Computed values

Experiment gives BN (phase not stated) a band gap of 5.8 eV (298 K). We ran HSE06+D4 on w-boron nitride (P63mc) and found that its calculated band gap is 6.58 eV.

When In2AlB3As6 (P-6) is calculated with DFT (LDA), the calculated band gap is 0.00 eV.

In the lab, Al0.5In0.5N (alloy, wurtzite, P63mc) shows an optical gap of 2.56 eV (film, sputtered on sapphire, degenerate n-type 10^20-10^21 cm-3, Burstein-Moss shifted). When InAlN2 (R3m) is calculated with hybrid DFT (HSE06), the calculated band gap is 1.94 eV.

We ran HSE06@PBE on Na3As-type potassium arsenide (P63/mmc) and found that its calculated band gap is 0.65 eV.

We ran DFT-PBEsol on In3GaPAs3 (Pmm2) (+0.75% strain applied along the [100] axis) and found that its calculated band gap is 0.00 eV.

We ran B3LYP on Al3PAsSb (P3m1) and found that its calculated band gap is 1.83 eV.

We ran DFT-PBEsol on half-Heusler IrMnSb (F-43m) (+2.25% biaxial strain in the (111) plane) and found that its calculated band gap is 0.00 eV.

When CaZrAl8 (C2/m) is calculated with DFT (r2SCAN), the calculated band gap is 0.00 eV.

We ran DFT (LDA) on Sc2ZnSi (P4/mmm) (P = 3 GPa) and found that its calculated band gap is 0.00 eV.

We ran DFT-PBE on Ta3CN2 (Amm2) ((001) in-plane biaxial strain of -1%) and found that its calculated band gap is 0.00 eV.

We ran DFT-PBEsol on SnSi3O8 (C2) (-3.6% biaxial strain in the (001) plane) and found that its calculated band gap is 3.45 eV.

When Sn4SSeTe2 (Pm) is calculated with DFT (LDA), the calculated band gap is 0.27 eV.